compound & space group & case & functional & remark & result \\
\hline
CmO2 & Fm-3m, cubic & - & LDA+U & doubtful & electronic density of states near the Fermi level (within about 0.2 eV) 0.599 states/eV per atom; average Fermi velocity 2.243 10⁵ m/s; spin polarisation in the vicinity of the Fermi level 100 % \\
YScCS & R3m, rhombohedral & (11-20) slab, thickness t = 8.9 Å & PBEsol & - & electronic density of states near the Fermi level (within about 0.2 eV) 0.247 states/eV per atom \\
ZrAuIn & P63mc, hexagonal & (11-20) slab, thickness t = 6.9 Å & TM & - & electronic density of states near the Fermi level (within about 0.2 eV) 0.973 states/eV per atom \\
ScTiSi & P4/nmm, tetragonal & (001) slab, thickness t = 14.3 Å & r2SCAN+rVV10 & - & electronic density of states near the Fermi level (within about 0.2 eV) 0.768 states/eV per atom \\
Ag2PO4 & Fddd, orthorhombic & (001) slab, thickness t = 8.9 Å & HSE06 & - & electronic density of states near the Fermi level (within about 0.2 eV) 0.243 states/eV per atom \\
Cu3Au-type NbIr3 & - & - & PBEsol & - & electronic density of states near the Fermi level (within about 0.2 eV) 0.391 states/eV per atom; average Fermi velocity 6.101 10⁵ m/s \\
BaRh2GeP & - & (100) film, about 8 Å thick & HSE06 & - & electronic density of states near the Fermi level (within about 0.2 eV) 0.350 states/eV per atom \\
Hf2MnB2 & P4/mbm, tetragonal & (101) slab, thickness t = 4.4 Å & HSE06 & - & electronic density of states near the Fermi level (within about 0.2 eV) 0.411 states/eV per atom \\
LiTl & Pm-3m & (110) surface, 21.7 Å film & HSE06 & doubtful & electronic density of states near the Fermi level (within about 0.2 eV) 0.282 states/eV per atom \\
YPtPdIn & - & thin film exposing the (110) face, approximately 12 Å thick & HISS & - & electronic density of states near the Fermi level (within about 0.2 eV) 0.434 states/eV per atom \\
Ti6Al2C & Fm-3m, cubic & (111) slab, thickness t = 14.1 Å & LDA & - & electronic density of states near the Fermi level (within about 0.2 eV) 1.511 states/eV per atom; maximum local spin moment 0.000 μB \\
LaNi2BiAs & P4/nmm & (100) surface, 8.8 Å film & v2-sregTM & doubtful: the cells may differ in a second way, such as a distortion that only some of them made, so their differences needn't come from the stated change & electronic density of states near the Fermi level (within about 0.2 eV) 0.688 states/eV per atom \\
VNiGa & P63/mmc, hexagonal & (11-20) slab, thickness t = 8.2 Å & PBEsol & - & electronic density of states near the Fermi level (within about 0.2 eV) 0.802 states/eV per atom \\
MgHfZrAg & - & thin film exposing the (110) face, approx. thickness 9 Å, Zn instead of the outermost Ag & LDA & - & electronic density of states near the Fermi level (within about 0.2 eV) 0.844 states/eV per atom \\
Mg2Rh & I4/mmm, tetragonal & (110) slab, thickness t = 6.7 Å & r2SCAN+rVV10 & - & electronic density of states near the Fermi level (within about 0.2 eV) 0.440 states/eV per atom \\
PdTe & R3m, rhombohedral & (11-20) slab, thickness t = 11.0 Å & HSE06 & - & electronic density of states near the Fermi level (within about 0.2 eV) 0.242 states/eV per atom \\
Ta4WRu & - & (110) film, about 9 Å thick, with Co for the outermost Ru & r2SCAN & doubtful & electronic density of states near the Fermi level (within about 0.2 eV) 0.670 states/eV per atom \\
CaCuSn & P-62m & (10-10) surface, 6.4 Å film & PBEsol & - & electronic density of states near the Fermi level (within about 0.2 eV) 0.667 states/eV per atom \\
YFe4As2 & P42/mnm, tetragonal & (100) slab, thickness t = 3.6 Å & MS-PBEl & - & electronic density of states near the Fermi level (within about 0.2 eV) 0.573 states/eV per atom; spin polarisation in the vicinity of the Fermi level -0.07 %; maximum local spin moment 2.627 μB \\
MgY2 & Cmcm & - & SG4 & - & electronic density of states near the Fermi level (within about 0.2 eV) 1.170 states/eV per atom \\
Hf4AuGaN2 & P-6m2, hexagonal & (11-20) slab, thickness t = 6.4 Å & HSE06 & - & electronic density of states near the Fermi level (within about 0.2 eV) 0.451 states/eV per atom \\
V6Mo2Mn & C2/m, monoclinic & - & HSE06 & - & electronic density of states near the Fermi level (within about 0.2 eV) 0.823 states/eV per atom \\
Au2Ag7Ga2 & C2/m, monoclinic & (010) slab, thickness t = 12.0 Å & r2SCAN+SOC & - & electronic density of states near the Fermi level (within about 0.2 eV) 0.328 states/eV per atom \\
Cu2Al & Cmcm, orthorhombic & - & r2SCAN & - & electronic density of states near the Fermi level (within about 0.2 eV) 0.260 states/eV per atom \\
AuSnBi & F-43m & (110) surface, 12.1 Å film & vdW-DF-C09 & doubtful & electronic density of states near the Fermi level (within about 0.2 eV) 0.434 states/eV per atom \\
ScHf3Pt2 & - & thin film exposing the (110) face, thickness t ≈ 8 Å (ordered-cell indices), Y substitution at the outermost Sc sites & rev-vdW-DF2 & - & electronic density of states near the Fermi level (within about 0.2 eV) 0.928 states/eV per atom \\
La2Pt3NiIn2 & P3m1, trigonal & (11-20) slab, thickness t = 4.6 Å & r2SCAN+rVV10 & - & electronic density of states near the Fermi level (within about 0.2 eV) 0.520 states/eV per atom \\
MgPd3P & P21/m, monoclinic & - & PBEsol & - & electronic density of states near the Fermi level (within about 0.2 eV) 0.419 states/eV per atom; arithmetic mean of the Voigt and Reuss shear moduli 33.29 GPa; modulus of elasticity (Hill average) 91.92 GPa; Poisson's ratio (Voigt–Reuss–Hill average) 0.381; longitudinal wave velocity of the polycrystalline aggregate 4.616 km s⁻¹; v_t (polycrystal) 2.027 km s⁻¹ \\
NiAs-type TiSe & P63/mmc, hexagonal & (11-20) slab, thickness t = 6.7 Å & v2-sregTM & - & electronic density of states near the Fermi level (within about 0.2 eV) 0.719 states/eV per atom \\
V4Ni2P3 & - & thin film exposing the (010) face, film thickness ca. 10 Å, Miller–Bravais indices {10-10} in the hexagonal parent, Ta substitution at the outermost V positions & PBEsol & - & electronic density of states near the Fermi level (within about 0.2 eV) 0.791 states/eV per atom \\
Nb5Te & Cmmm, orthorhombic & (010) slab, thickness t = 20.6 Å & PBEsol & - & electronic density of states near the Fermi level (within about 0.2 eV) 0.891 states/eV per atom \\
Hf3SiC & Cmcm, orthorhombic & (110) slab, thickness t = 6.5 Å & BEEF-vdW & - & electronic density of states near the Fermi level (within about 0.2 eV) 0.736 states/eV per atom \\